DFT results

When bismuth on a lattice site complexed with carbon on a lattice site in alpha-Ge (at the measured lattice, charge 0, spin 1/2, about C3v symmetry, nucleus: Ge with 4 Ge at 2.45 to 2.46 Å, 5.88 Å from the atom with the most spin, mean of 3 alike) is calculated with r2SCAN on HSE06 geometries (remark: the isotropic part lacks core polarization), the isotropic hyperfine coupling A_iso of the ⁷³Ge nucleus is -8.65 MHz and the ⁷³Ge dipolar hyperfine constant T (A∥ = a_iso + 2T) is -0.42 MHz.

We ran DD-PBE0 on HSE06 geometries on Cr on Si's site in zinc-blende SiGe in F-43m (an ordered alloy, charge -1, spin 3/2, about C3v symmetry, nucleus: Ge with 4 Si at 2.40 to 2.41 Å, 6.06 Å from the atom with the most spin, mean of 6 alike) (remark: may be spin-contaminated; the isotropic part lacks core polarization) and found that its isotropic hyperfine coupling A_iso of the ⁷³Ge nucleus is 1.09 MHz and its ⁷³Ge dipolar hyperfine constant T (A∥ = a_iso + 2T) is 0.24 MHz.

We ran PBEsol on HSE06 geometries on Ti on Ge's site in α-quartz GeO2 in P3121 (charge +1, spin 1/2, about C1 symmetry, nucleus: Ge with 4 O at 1.73 to 1.75 Å, 3.64 Å from the atom with the most spin) (remark: a lower, rearranged state exists; the isotropic part lacks core polarization) and found that its isotropic hyperfine coupling A_iso of the ⁷³Ge nucleus is 1.31 MHz and its ⁷³Ge dipolar hyperfine constant T (A∥ = a_iso + 2T) is -0.06 MHz.